DFT results

According to ωB97M-V//r²SCAN+rVV10, the reaction C5HF6O2* + H* → Hhfac at a full inhibitor layer of hexafluoroacetylacetone (enol) (bound by Hhfac + OH* → C5HO2F6* + H2O; 2.7 per nm²) on a-Al₂O₃ (7.2 OH/nm²) (1.11 nm² supercell) (remark: r2SCAN+rVV10 missed its lab check on layers' densities and losses; one patch of a glass that a learned potential made; the slab has a lower form) has an activation barrier of 1.19 eV, a reaction energy (to the adsorbed products) of 1.07 eV, a reaction energy (to the separated products) of 2.05 eV and a desorption energy of the gaseous product of 0.98 eV.
At the HSE06-D3(BJ)//r²SCAN+rVV10 level, the reaction Ga(C2H5)2* → GaH(C2H5)* + C2H4(g) (β-hydride elimination; the group's β H atom goes to the Ga atom that bore the alkyl) at the two atoms of one dimer (Si-Ga(C2H5)2 and Si-H) on otherwise H-covered Si(001)-2×1 (2.36 nm² cell) (remark: not checked against measurements; the products lie above the transition state; the saddle covers only part of the step) shows an activation barrier (from the start of the path) of 1.49 eV and an overall barrier (largest rise from any state to a later one, desorption included) of 1.60 eV.
At the r²SCAN on r²SCAN+rVV10 geometries level, the reaction Si-O + CH3OH → Si-OCH3 + H-O of one molecule with one Si-O bond in SiO₂ (amorphous) (at the bond with the lowest-energy activated complex found) (remark: barely checked against measurements; a learned potential made the glass; probably about 0.2 eV too low, to judge by coupled cluster on molecules) shows an activation barrier (from the molecule's lowest state beside the bond) of 0.50 eV.
According to rev-vdW-DF2//r²SCAN+rVV10, the etch step (*N)3SiF + HF(g) → (*N)2SiF2 + *NH (HF breaking the Si-N back bond) on amorphous Si3N4 with 4.3 NH2 and 4.3 NH per nm² (at the Si that starts bonded to F at 1.60, N at 1.73, N at 1.76 and N at 1.78 Å, whose 1.78 Å bond breaks, 1.16 nm² cell) (remark: r2SCAN+rVV10 missed its lab check on barriers; its edge-sharing tetrahedra may be unusually reactive; one patch of a glass that a learned potential made; one site of one small amorphous model; the surface is metastable, as it has a lower form) has an activation barrier (from the adsorbed state) of 1.15 eV, a transition-state energy (relative to the separated reactants) of 0.41 eV and a reverse barrier of 2.24 eV.
According to r²SCAN+rVV10, the reaction HBpin → C6H12BO2* + H* (by C-H scission; HBpin = pinacolborane) on bare W(110) (1.13 nm² cell) (remark: this method missed its lab check on barriers) has an activation barrier (from the adsorbed state) of 0.60 eV and a transition-state energy (relative to the separated reactants) of -1.67 eV.
According to HSE06-D3(BJ)//r²SCAN+rVV10, the reaction SiCl2* → SiCl* + Cl* (decomposition of an adsorbed fragment; the group's Cl moves to a surface Ge atom that is bonded to its site) bridging neighbouring atoms of two dimers in one row (Si and Si) on otherwise clean Si0.5Ge0.5(001)-2×1, strained to the lattice of Si (−2.0%) (2.36 nm² cell) (remark: r2SCAN+rVV10 missed its lab check on barriers; one random arrangement of the alloy; the reference surface relaxed to a lower form) has an activation barrier of 0.75 eV and a reverse barrier of 0.55 eV.
According to r²SCAN+rVV10, the reaction GeH4(g) + H* → GeH3* + H2(g) (exchange with a surface group; the molecule's Ge atom gives one of its own H atoms to the leaving group, and takes the surface's) at a surface Si atom on H-passivated Si(001)-(2×1) with one C atom immediately below the reaction site (2.36 nm² surface cell) (remark: not checked against measurements) has an activation barrier (from the adsorbed state) of 2.09 eV, a transition-state energy (relative to the separated reactants) of 1.89 eV, a reverse barrier (from the adsorbed products) of 2.17 eV and an overall barrier (largest rise from any state to a later one, desorption included) of 2.09 eV.
At the optB88-vdW//r²SCAN+rVV10 level, the reaction [C2H3O2]* + MoCl5 → Cl* + [C2H3O2]MoCl4* at a full inhibitor layer of acetic acid (bound by AcOH → C2H3O2* + ½ H2; 6.7 per nm²) on bare Cu(111) slab (1.48 nm² supercell) (remark: not checked against measurements; a higher saddle may lie on the way; an unconfirmed saddle; the adsorbed precursor is ionized, so this holds only at about one per cell) shows an activation barrier (from the adsorbed state) of 1.20 eV.
At the rev-vdW-DF2//r²SCAN+rVV10 level, the reaction PCl3 → PCl2* + Cl* on a-HfO₂ (6.7 OH/nm²) (1.19 nm² supercell) (remark: r2SCAN+rVV10 missed its lab check on barriers; an unconfirmed saddle; one patch of a glass that a learned potential made; other bonds change too) shows an activation barrier (from the adsorbed state) of 0.36 eV and a transition-state energy (relative to the separated reactants) of -0.32 eV.
According to r²SCAN on r²SCAN+rVV10 geometries, the reaction Si-H + HCl → Si-Cl + H2 of one molecule with one Si-H bond in hydrogenated amorphous silicon carbonitride (a-SiCN:H, 39 at.% H, Si₃₆N₂₂C₂₈H₅₄ cell) (at the bond with the lowest-energy activated complex found) (remark: barely checked against measurements; the glass is a bond-switching model; probably about 0.2 eV too low, to judge by coupled cluster on molecules) has an activation barrier (from the molecule's lowest state beside the bond) of 0.28 eV.
According to RPBE//r²SCAN+rVV10, the reaction CHO2* → H* + CO2 at a full inhibitor layer of HCOOH (bound by HCOOH → CHO2* + ½ H2; 7.6 per nm²) on bare Ru(0001) slab (1.57 nm² supercell) (remark: r2SCAN+rVV10 missed its lab check on layers' densities and losses; a higher saddle may lie on the way) has an activation barrier of 1.14 eV.
At the rev-vdW-DF2//r²SCAN+rVV10 level, the reaction GaCl3(g) → GaCl2* + Cl* (dissociative adsorption; GaCl2 goes to the N atom and Cl to the Al atom) at two bonded surface atoms (bare Al and bare N) on adsorbate-free AlN(101̄0) (1.23 nm² surface cell) (remark: r2SCAN+rVV10 missed its lab check on barriers; a higher saddle may lie on the way; the saddle covers only a later part of the step; the saddle may be that of another motion) shows an activation barrier (from the adsorbed state) of 0.14 eV, a transition-state energy (relative to the separated reactants) of -3.50 eV and a reverse barrier of 0.25 eV.